Simulation summary

A-type samarium(III) oxide was studied in r²SCAN, where its 1D u_rms(Sm) at 298 K equals 0.070 Å and its 1D u_rms(O) at 298 K equals 0.088 Å.
zinc orthosilicate phase IV was studied in r²SCAN, where its 1D u_rms(Zn) at 298 K equals 0.088 Å, its 1D u_rms(Si) at 298 K equals 0.070 Å and its 1D u_rms(O) at 298 K equals 0.088 Å.
Within r²SCAN, TbCo2B2 (I4/mmm) is found to have a 1D u_rms(Tb) at 298 K of 0.066 Å, a 1D u_rms(Co) at 298 K of 0.055 Å and a 1D u_rms(B) at 298 K of 0.072 Å.
ZnCoTeO6 (P-31c) was studied in r²SCAN+U, where its 1D u_rms(Zn) at 298 K equals 0.083 Å, its 1D u_rms(Co) at 298 K equals 0.059 Å, its 1D u_rms(Te) at 298 K equals 0.058 Å and its 1D u_rms(O) at 298 K equals 0.074 Å.
Pd2Te3 (P-3m1) was studied in r²SCAN+rVV10, where its 1D u_rms(Pd) at 298 K equals 0.099 Å and its 1D u_rms(Te) at 298 K equals 0.101 Å.
Within r²SCAN+rVV10, Ca3PI3 (I4132) is found to have a 1D u_rms(Ca) at 298 K of 0.114 Å, a 1D u_rms(P) at 298 K of 0.102 Å and a 1D u_rms(I) at 298 K of 0.123 Å.
Nb2Co2AlSb (I-42d) was studied in r²SCAN, where its 1D u_rms(Nb) at 298 K equals 0.058 Å, its 1D u_rms(Co) at 298 K equals 0.059 Å, its 1D u_rms(Al) at 298 K equals 0.068 Å and its 1D u_rms(Sb) at 298 K equals 0.059 Å.
AlCrSbO6 (P42nm) was studied in r²SCAN+U, where its 1D u_rms(Al) at 298 K equals 0.059 Å, its 1D u_rms(Cr) at 298 K equals 0.052 Å, its 1D u_rms(Sb) at 298 K equals 0.049 Å and its 1D u_rms(O) at 298 K equals 0.066 Å.
Within r²SCAN, Mn (manganese metal) (P4_132) is found to have a 1D u_rms(Mn) at 298 K of 0.079 Å.
Within r²SCAN, AgScSnS4 (Imma) is found to have a 1D u_rms(Ag) at 298 K of 0.135 Å, a 1D u_rms(Sc) at 298 K of 0.110 Å, a 1D u_rms(Sn) at 298 K of 0.099 Å and a 1D u_rms(S) at 298 K of 0.099 Å.
HgZn3S4 (P-43m) was studied in r²SCAN, where its 1D u_rms(Hg) at 298 K equals 0.137 Å, its 1D u_rms(Zn) at 298 K equals 0.111 Å and its 1D u_rms(S) at 298 K equals 0.099 Å.
Within r²SCAN, Mn2Hf3S8 (C2/m) is found to have a 1D u_rms(Mn) at 298 K of 0.109 Å, a 1D u_rms(Hf) at 298 K of 0.094 Å and a 1D u_rms(S) at 298 K of 0.097 Å.
Within r²SCAN, spinel magnesium thiochromite is found to have a 1D u_rms(Mg) at 298 K of 0.091 Å, a 1D u_rms(Cr) at 298 K of 0.077 Å and a 1D u_rms(S) at 298 K of 0.083 Å.
AlF3 (Cmcm) was studied in r²SCAN, where its 1D u_rms(Al) at 298 K equals 0.064 Å and its 1D u_rms(F) at 298 K equals 0.090 Å.
Cu2ZnSiTe2S2 (Fmm2) was studied in r²SCAN, where its 1D u_rms(Cu) at 298 K equals 0.126 Å, its 1D u_rms(Zn) at 298 K equals 0.123 Å, its 1D u_rms(Si) at 298 K equals 0.091 Å, its 1D u_rms(Te) at 298 K equals 0.097 Å and its 1D u_rms(S) at 298 K equals 0.097 Å.
BaBPO5 (P3121) was studied in r²SCAN, where its 1D u_rms(Ba) at 298 K equals 0.085 Å, its 1D u_rms(B) at 298 K equals 0.077 Å, its 1D u_rms(P) at 298 K equals 0.074 Å and its 1D u_rms(O) at 298 K equals 0.099 Å.